Computed values

compound, symmetry, system, theory, electron effective mass [electron masses]
YAlN2, No. 156, +1% isotropic strain within the (0001) plane, DFT-LDA, 0.26
Ba2PCl, No. 166, -, DFT (r2SCAN), 0.49